{"compound": "α-Ta₅Si₃", "space_group": "I4/mcm", "system": "Fe at the Ta position (site 3 of 3), 10% Fe substitution", "method": "DFT-r2SCAN", "density of electronic states g(E) within roughly 0.4 eV on either side of the Fermi level [states/eV per atom]": 0.366, "spin polarization near the Fermi level [%]": 0.00, "total spin moment per cell [μ_B]": 3.285, "maximum site-projected spin moment [μ_B]": 2.967}
{"compound": "B2 CoFe", "space_group": "Pm-3m", "system": "Au substituting for Co, 1 in 16", "method": "SCAN+rVV10", "density of electronic states g(E) within roughly 0.4 eV on either side of the Fermi level [states/eV per atom]": 0.511, "spin polarization near the Fermi level [%]": -50.09, "total spin moment per cell [μ_B]": 74.3, "maximum site-projected spin moment [μ_B]": 2.971}
{"compound": "Pd₂Ge₃", "space_group": "Pnma", "method": "vdW-DF2", "density of electronic states g(E) within roughly 0.4 eV on either side of the Fermi level [states/eV per atom]": 0.271}
{"compound": "Al₃PtRu₂", "space_group": "Cmmm", "system": "neutral vacant Ru site, 24 atoms per supercell", "method": "DFT-PBEsol", "density of electronic states g(E) within roughly 0.4 eV on either side of the Fermi level [states/eV per atom]": 0.324}
{"compound": "SnIn₄Ni₁₅", "space_group": "P4/mmm", "system": "Ga at the In position (site 2 of 2), 25% Ga substitution", "method": "DFT-r2SCAN", "density of electronic states g(E) within roughly 0.4 eV on either side of the Fermi level [states/eV per atom]": 0.710, "spin polarization near the Fermi level [%]": -47.47, "total spin moment per cell [μ_B]": 4.008, "maximum site-projected spin moment [μ_B]": 0.461}
{"compound": "Al₂Ag₂La", "space_group": "Cmme", "system": "Pt at the Ag position (4-fold site), 1/12 substitution", "method": "DFT-r2SCAN", "density of electronic states g(E) within roughly 0.4 eV on either side of the Fermi level [states/eV per atom]": 0.556}
{"compound": "HfLaP₂", "space_group": "R3̄m", "system": "neutral vacant Hf site, 28 atoms per supercell", "method": "DFT-r2SCAN", "density of electronic states g(E) within roughly 0.4 eV on either side of the Fermi level [states/eV per atom]": 0.248}
{"compound": "β′-Mg₉Si₅", "system": "Au at the Si position (site 3 of 3), 1/10 substitution", "method": "DFT-PBEsol", "density of electronic states g(E) within roughly 0.4 eV on either side of the Fermi level [states/eV per atom]": 0.234}
{"compound": "Au₃PdZr₂", "space_group": "P4mm", "system": "Ni at the Pd position, 1/4 substitution", "method": "DFT-r2SCAN", "density of electronic states g(E) within roughly 0.4 eV on either side of the Fermi level [states/eV per atom]": 0.381}
{"compound": "InAuMg₂", "space_group": "P4/mmm", "system": "neutral vacant Mg site, 32 atoms per supercell", "method": "DFT-HSE06", "density of electronic states g(E) within roughly 0.4 eV on either side of the Fermi level [states/eV per atom]": 0.299}
{"compound": "AuZr₂Ge₂", "space_group": "P4/mbm", "method": "r2SCAN+SOC", "density of electronic states g(E) within roughly 0.4 eV on either side of the Fermi level [states/eV per atom]": 0.392}
{"compound": "CuY₈Te₄Se₃", "space_group": "R3̄m", "system": "neutral vacant Te site (site 2 of 2), 32 atoms per supercell", "method": "TM", "density of electronic states g(E) within roughly 0.4 eV on either side of the Fermi level [states/eV per atom]": 0.522}
{"compound": "Fe₆ZrP₄", "space_group": "P6̄m2", "system": "neutral vacant Fe site (12-fold site), 33 atoms per supercell", "method": "DFT (LDA)", "density of electronic states g(E) within roughly 0.4 eV on either side of the Fermi level [states/eV per atom]": 0.834}
{"compound": "NiFeHf₆", "space_group": "C2/m", "method": "DFT-HSE06", "density of electronic states g(E) within roughly 0.4 eV on either side of the Fermi level [states/eV per atom]": 0.761}
{"compound": "MnTiTe₄", "space_group": "P3̄m1", "system": "Nb at the Ti position, 1/4 substitution", "method": "DFT-r2SCAN", "density of electronic states g(E) within roughly 0.4 eV on either side of the Fermi level [states/eV per atom]": 0.499, "spin polarization near the Fermi level [%]": 36.05, "maximum site-projected spin moment [μ_B]": 3.631}
{"compound": "D022 Al₃Ta", "system": "Sb at the Al position (site 1 of 2), 1/27 substitution", "method": "DFT-PBEsol", "density of electronic states g(E) within roughly 0.4 eV on either side of the Fermi level [states/eV per atom]": 0.274}